Simulation summary

| Compound | Space group | System | Functional | Remark | Result |
|---|---|---|---|---|---|
| (Mg, Mo)-codoped t-HfO2 (P42/nmc) with dopants on 6.25% and 6.25% of cation sites, respectively | - | stress-free, one quasi-random Hf28Mg2Mo2O64 cell | PBEsol | the same calculation in r2SCAN+rVV10 missed its lab check; the tetragonal cell is distorted, and is tetragonal only on average | energy relative to the polar o-phase (Pca2_1) 24.5 meV per formula unit |
| H-covered Si(110) | - | band of the Ge-H stretch of GeH bonded to three Si (2 modes per cell) at the reacting site before the step H* + H* → H2(g) (at two top atoms that face each other across a trough (Ge-H and Ge-H)), 1.3 nm² cell | rev-vdW-DF2 | not checked against measurements | IR band intensity per simulation cell (electric field along the surface normal) 30 km/mol |
| an N dangling bond (backed by three Al) with added F near the interface of Al2O3 on Al0.25Ga0.75N(0001) | - | 1.3 Å into the Al0.25Ga0.75N from interface 2, the N face, (000-1), of Al0.25Ga0.75N against Al2O3 | r2SCAN | one site in one model; the site was built around H, so may be tight; a lower structure may be missing; the passivant doesn't stay bonded at the defect; the defect moves or rebonds away from this site; not checked against measurements | binding energy of F relative to a free F atom (positive if bound), charge state -1 before and after binding 2.69 eV; binding energy relative to an isolated F atom with the Fermi level at midgap of Al0.25Ga0.75N (positive = bound) 2.69 eV; binding energy with respect to free atomic fluorine for a Fermi level at the Al0.25Ga0.75N conduction-band edge (positive means favourable) 4.11 eV |
| rutile SnO2 | P42/mnm | Bi on Sn's site, charge 0, spin 1/2, about D2h symmetry, nucleus: Sn with 6 O at 2.04 to 2.07 Å, 3.76 Å from the atom with the most spin, mean of 4 alike | DD-PBE0 on HSE06 geometries | - | local spin population from Voronoi analysis 0.003 electrons |
| Ga_B–H_ad complex in free-standing monolayer h-BN | - | - | HSE06 | depends on the cell's size; not checked against measurements | binding energy E_b (positive = bound) for neutral pair from neutral constituents 1.85 eV |
| pristine Ag(111) | - | ordered monolayer of the alkyne C14H26 (R-C≡CH → RCC* + ½ H2, R = dodecyl) | r2SCAN+rVV10 on rev-vdW-DF2 geometries | not checked against measurements; a small difference, which magnifies errors | ΔE per added molecule (3.97 → 4.63 molecules/nm², ΔE < 0 favorable) -1.4 eV; ΔE per added molecule (4.63 → 5.56 molecules/nm², ΔE < 0 favorable) -1.0 eV |
| bare Ir(111) | - | band of the Si-H stretch of SiH bonded to three Ir (one mode per cell) at the reacting site after the step SiH3* → SiH2* + H* (earlier: SiH4 dissociates at its bond to H), 1.0 nm² cell | r2SCAN+rVV10 | such values missed their lab check in r2SCAN+rVV10; one H had left the Si atom beforehand, which the equation doesn't show; the product may have lower forms | harmonic frequency ω 2222 cm-1; fundamental frequency in the Morse oscillator model 2140 cm-1; vibrational wavenumber in the harmonic approximation with hydrogen exchanged for deuterium 1602 cm-1 |
| aqueous cleavage of the Si-H bond of Si-H on the dimer of a nine-atom cage cut from Si(100) and capped with H (a cluster model of silicon) by HF with H3O⁺ | - | 3 further explicit waters, etchant at 1 mol/L, its parts already together, direct path with no adduct | ωB97M-V/C-PCM//B3LYP-D4 | this method missed its lab check | Δ‡G at 25 °C (greatest increase from the reactants or any preceding local minimum) 155.5 kJ/mol; log10 of the pseudo-first-order Eyring rate constant per bond in s⁻¹ at 25 °C and 1 mol/L preassociated etchant -14.4 |
| alpha-Al2O3 | R-3c | Cl on O's site next to Mg on Al's site, charge +1, spin 1/2, about C1 symmetry, nucleus: Mg with 4 O at 1.86 to 2.22 Å and 1 Cl at 2.32 Å, part of the defect, 2.62 Å from the atom with the most spin | HSE06 | this charge is never the stable one; the isotropic part lacks core polarization | ²⁵Mg isotropic hyperfine coupling constant 1.13 MHz; anisotropic ²⁵Mg hyperfine coupling constant b (A∥ = a + 2b) -0.20 MHz |
| manganese interstitial in amorphous Si3N4 | - | charge +3, mean over cells' lowest sites | r2SCAN | a learned potential made the glass; charge or spin leaves the guest in some cells; the guest binds to a flaw of the glass in some cells | atoms-in-molecules (AIM) charge on Mn 1.54 e; total magnetic moment 4 μB |
| decomposition of adsorbed SiF3N(CH3)2 to adsorbed SiF2N(CH3)2 and adsorbed F on silicon-terminated HfSi(210) (indexed with b < c < a) | - | - | optB88-vdW//rev-vdW-DF2 | the same calculation in rev-vdW-DF2 missed its lab check; the barrier may be too low, as DFT didn't follow the whole path; DFT didn't follow the whole path | energy barrier for the surface reaction from the adsorbed initial state 0.20 eV; transition-state energy referenced to the vapor-phase reactant -0.81 eV |
| pristine Mo(110) | - | C atom (in C6H18HfN3; bonded to 3 H and N; C-N 1.45 Å) of the adsorbed product of the step Hf(NMe2)4 → Hf(NMe2)3* + NMe2*, coverage 0.89 per nm² | RPBE ΔSCF on r2SCAN+rVV10 geometries | not checked against measurements; the product may have lower forms; the hole is probably overscreened in this small cell; a charge-transfer final state, so the main line may lie higher | core-level C 1s binding-energy shift (relative to C bonded to 3 H and N in gaseous Hf(NMe2)4, a mean over 8 such atoms, after adding the adsorbate-free surface's work function) -0.54 eV |
| fluorinated monoclinic HfO2(-111) surface (18.3 F/nm²) | - | surface Hf atom (bonded to 4 F and O, and to N of the adsorbate; 0.1 Å above the adsorbate-free surface's top heavy atom) beside intact adsorbed Hf(NEtMe)4, coverage 0.76 per nm² | r2SCAN+rVV10 | the surface is metastable, as it has a lower form; a bond of the surface opens | shortest Hf–F bond length 1.90 Å; d_max(Hf–F) 2.17 Å; hafnium–oxygen bond length 2.09 Å; distance from surface Hf to the bonded N atom of the adsorbate 2.13 Å |
| C_O near the a-Al2O3/a-InGaZnO4 interface | - | 6.9 Å into the amorphous InGaZnO4 from interface 1 | HISS | one site in one model; a metastable level in HSE06; includes a wider rearrangement of the stack; an unsure charge correction; the same calculation in HSE06 missed its lab check | defect level (+5/+4) above E_V of a-InGaZnO4 2.15 eV |
| ceria (CeO2) | - | interstitial gold | r2SCAN with HSE06 band edges | a lower state may be missing; spin-orbit coupling matters here, and is left out; less sure for a partly filled d or f shell; r2SCAN misplaces the host's 4f levels; an unsure finite-size correction; a charge may not be stable; the host's gap may be too narrow | transition level (4+/5+) above E_v 0.55 eV; transition level (4+/5+) below E_c 3.08 eV; transition level (3+/4+) above E_v 0.56 eV; transition level (3+/4+) below E_c 3.07 eV |
| reaction NiCp(NO)* → Ni(NO)* + (Cp)* on Ni/Si-terminated NiSi(111) precovered with 2.6 N(CH3)2 per nm² | - | 1.16 nm² cell | RPBE//rev-vdW-DF2 | the layer rearranges into a higher form than its reference, and a lower one may exist; the path may rise further; only an estimate, as no saddle converged | transition-state energy referenced to the vapor-phase reactant 1.82 eV |